First-principles data

[PBEsol] Pd2Ta in No. 71 (remark: without LO-TO splitting): maximum zone-center phonon frequency (no LO-TO splitting) = 208 cm⁻¹